First-principles data

[hybrid DFT (HSE06)] LiYTe₂ (space group R3̄m, No. 166): calculated band-gap energy = 1.67 eV
[DFT (r2SCAN)] perovskite SrOsO₃ (space group Pnma, No. 62): calculated band-gap energy = 0.00 eV
[hybrid DFT (HSE06)] KNa₅O₃ (space group Imm2, No. 44): calculated band-gap energy = 3.27 eV
[DFT (PBE)] TaOs₆Ir₃ (space group P2₁/m, No. 11): calculated band-gap energy = 0.00 eV
[hybrid DFT (HSE06)] HgSe (space group I4/m, No. 87): calculated band-gap energy = 1.72 eV [experiment: HgSe (F-43m): band gap 0.0 eV (zero-gap material)]
[hybrid DFT (HSE06)] BaSnN2 (space group I-42d): calculated band-gap energy = 2.51 eV
[DFT (r2SCAN)] Na₇Ca₄Bi₅ (space group I4̄, No. 82): calculated band-gap energy = 1.29 eV
[DFT (PBE)] Cu₂ZnB₂S₅ (space group C222₁, No. 20): calculated band-gap energy = 1.88 eV